First-principles data

| Compound | Symmetry | Case | Functional | Remark | Result |
|---|---|---|---|---|---|
| AgCu4Al5 | C2/m | neutral vacancy on the copper sublattice (12-fold site), 30-atom cell, μ_i = μ_i(pure element) | DFT (PBEsol) | doubtful: it includes the strain energy of another functional's geometry | defect formation enthalpy ΔH_f 0.90 eV |
| NbAsP | C2/m | - | DFT (r2SCAN) | - | volume 17.0 Å^3/atom |